Task: estimate the rev-vdW-DF2 result for BH2 adsorbed on Mo(321) precovered with 1.8 acac per nm² (1.67 nm² cell, acac: acetylacetonate) (remark: the layer has a lower arrangement that the search missed).
Answer: shortest interfacial B–Mo bond, adsorbate B to surface Mo 2.28 Å, shortest interfacial H–Mo bond, adsorbate H to surface Mo 1.93 Å and intramolecular B–H bond length of the adsorbed species 1.30 Å